## hydroxylated rutile SnO₂ (110) surface with terminal and bridging OH densities of 4.7 and 4.7 nm⁻² respectively, reaction O-InCl2* + H2O → O-InCl(OH)* + HCl (co-reactant's ligand exchange; following O-H* + InCl3 → O-InCl2* + HCl; the grafted In is bonded to one O and one OH of the surface), cell cross-section 1.29 nm² parallel to the surface
r2SCAN+rVV10 results
remark: sensitive to the slab's thickness
transition-state interatomic distance of the H–Cl bond made in the reaction: 1.43 Å
transition-state interatomic distance of the In–O bond made in the reaction: 2.03 Å
d(O–H) at the TS (bond cleaved): 1.38 Å
d(In–Cl) at the TS (bond cleaved): 3.46 Å
ν_i(TS), lower bound: 143 cm^-1